DFT (LDA) predicts that Sc2GaIn3N6 [C2/m] (remark: doubtful: it includes the strain energy of another functional's geometry) has an energy of mixing from ScInN2 and GaInN2 in the R-3m structure of 11.40 meV/atom.